Calculations on orthorhombic Pb$_{3}$Pd$_{5}$ in Cmcm, No. 63 with r²SCAN yield a volume of 19 Å³ per atom.
Calculations on orthorhombic Fe$_{3}$Mn$_{2}$Si$_{3}$ in Cmcm, No. 63 with r²SCAN yield a volume of 12 Å³ per atom.
Calculations on trigonal Al$_{2}$FeOs$_{2}$Sc in P$\bar{3}$m1, No. 164 with r²SCAN yield a net moment of 0.0 μB per atom.
Calculations on the (10$\bar{1}$4) rhombohedral FNSr$_{2}$ surface in R$\bar{3}$m, No. 166 with r²SCAN (remark: about 0.6 eV more on a face of like energy) yield a semilocal ionisation energy of 2.62 eV and a semilocal electron affinity of 0.66 eV.